Simulation summary

cubic Mg2HfO4 (#227), at 16 GPa by HSE06+BSE -> BSE refractive index at 589 nm 1.933